Calculated properties

Formula  System  Theory  Remark  Result
amorphous multicomponent oxide with In, Ga and Zn cations in a mole ratio of 4:1:1  O atom (bonded to 4 In at 2.08 to 2.47 Å), pristine structure from quench run 7  r²SCAN  such values missed their lab check; a learned potential made the glass  C_Q (e²qQ/h) of ¹⁷O -2.48 MHz; asymmetry parameter η of the electric field gradient tensor 0.72
tetragonal rutile stannic oxide  interstitial sulfur (Sᵢ) diffusion, path: the lowest for long-range travel along one line, charge +2  r²SCAN  a rival form or path lies close; not checked against measurements  energy barrier to migration with the cell volume changed hydrostatically by -1.5% 1.290 eV; energy barrier to migration with the cell volume changed hydrostatically by +1.5% 1.427 eV; hopping barrier for (001) biaxial strain of -2% 1.359 eV; hopping barrier for (001) biaxial strain of +2% 1.296 eV; activation energy for migration in the most favorable orientation, uniaxially stressed along [100] to -1% strain 1.350 eV; activation energy for migration in the most favorable orientation, uniaxially stressed along [100] to +1% strain 1.344 eV
amorphous ternary oxide containing gallium and zinc in a mole ratio of 5 to 1  O atom (bonded to 2 Ga and 1 Zn; 3.51 Å from the defect) at interstitial H (charge -1; as a hydroxyl; nearest metals Ga at 2.3 Å, Ga at 2.6 Å, Ga at 2.7 Å, Zn at 3.0 Å and Ga at 3.2 Å)  HSE06 on r2SCAN geometries  such values missed their lab check; a learned potential made the glass; metals trap two of the electrons; includes a lasting rearrangement of the glass  C_Q (e²qQ/h) of ¹⁷O 4.60 MHz
fluorinated wurtzite ZnO(0001), with 5.6 bridging F per nm²  etch step *ZnF2 + *O + HF(g) + H2O(g) → *ZnF2-F + *O-H + H2O(g), where F is shared with Zn and Zn (HF splitting its H-F bond over ZnF2 and O, with H2O as the proton's relay), 1.08 nm² surface cell  r2SCAN+rVV10  other bonds change too; the polar slab has an unscreened field; the product isn't quite the equation's  reaction ZPE change, ΔZPE_rxn (separated products minus separated reactants) 0.11 eV
amorphous ternary oxide containing indium and zinc in a mole ratio of 1 to 5  O atom (bonded to 1 In and 3 Zn at 1.97 to 2.10 Å), pristine structure from quench run 6  HSE06 on r2SCAN geometries  such values missed their lab check; a learned potential made the glass  C_Q (e²qQ/h) of ¹⁷O 2.68 MHz
clean NiAl(110)  ordered monolayer of the sulfonic acid C6H6O3S (R-SO3H → RSO3* + ½ H2, R = phenyl), molecular coverage 3.46 nm⁻², 2 per periodic cell  rev-vdW-DF2  this kind of calculation missed its lab check  monolayer thickness (top atom of the uncoated surface to top atom of the molecules, excluding H) 6.1 Å
F-43m SiGe host with vanadium incorporated at 3.12% of the germanium lattice positions (7.3×10²⁰ cm⁻³)  atomically ordered alloy, neutral dopants on a regular lattice, r2SCAN cell of the dopant-free crystal, SOC off  LAK on r2SCAN geometries  not checked against measurements  lowest majority-spin CBM sublevel shift (doped minus undoped) 0.018 eV; spectral weight of the lowest level arising from conduction-band-edge splitting in the majority-spin channel 52 %; shift of the second-lowest majority-spin component of the split CBM relative to the undoped CBM 0.232 eV; spectral weight of the second-lowest component of the split conduction band edge, spin majority 27 %; shift on doping of the third-lowest level of the split conduction band edge (majority spin) 0.364 eV; w3 of the split conduction band minimum (majority spin) 11 %
Mn in the core of the Σ5 (001) CSL twist boundary in bcc Mo  on Mo sites, solute coverage 1.01 atoms/nm²  PBEsol + Landauer transport  the same calculation in r2SCAN missed its lab check on pure metals' clean boundaries; what a magnetic solute adds depends strongly on the functional; the functionals differ on the solute's moment; may not be converged  RA_↑ 2.17 fΩ m²; spin-down specific resistance 2.15 fΩ m²